Simulation summary

amorphous In-Ga-Zn oxide (In:Ga:Zn = 2:1:1), O atom (neighbours Zn at 2.00 Å (which has 4 O), Zn at 2.04 Å (4 O), In at 2.07 Å (4 O), In at 2.43 Å (5 O); 3.27 Å from the defect) at an O vacancy (charge +1; the missing O was bonded to 2 In and 2 Zn; nearest metals In at 2.1 Å, Zn at 2.2 Å, In at 2.3 Å, Zn at 2.5 Å and Zn at 3.5 Å) | HSE06 on r2SCAN geometries (remark: a learned potential made the glass; it may ionize in a larger cell; this form is never the stable one in HSE06) | spin-up minus spin-down s-electron count in the atomic PAW sphere 0.006 electrons | atomic p spin population (PAW sphere) 0.063 electrons
the gas-phase dissociative ionization e⁻ + AsCl2(OtBu) → AsCl(OtBu) + Cl⁺ + 2 e⁻ | ωB97M-V//ωB97X-D3(BJ) (remark: not checked against measurements) | E_th (thermochemical, 0 K) 16.30 eV
beta-Si3N4 [P63/m], C on Si's site next to interstitial O, charge -2, atom: O with 1 C at 1.23 Å, part of the defect | HSE06 ΔSCF on r2SCAN geometries (remark: such values missed their lab check) | O 1s core-level shift with respect to O_N in the +1 charge state -4.08 eV
the product complex of the gas-phase reaction HfCpCl3 + SiH(OSiH3)3 → Hf(Si(OSiH3)3)Cl3 + CpH, singlet; second reactant: a molecular model of a hydride; surface modeled: silica | r2SCAN-D4//ωB97X-D3(BJ) (remark: not checked against measurements) | enthalpy change from the free reactants at 298 K 182.2 kJ/mol